First-principles data

[r²SCAN+rVV10] clean (100)-oriented TiN surface, tetrakis(dimethylamido)molybdenum adsorbed, 1.16 nm² cell (remark: crowded by its periodic images): shortest distance from the molecule's Mo to the surface's N = 2.13 Å, shortest distance from the molecule's N to the surface's Ti = 2.14 Å, elongation of the molecule's most stretched Mo-N bond on adsorption = 17 %, net Bader charge of the adsorbed molecule = -0.80 e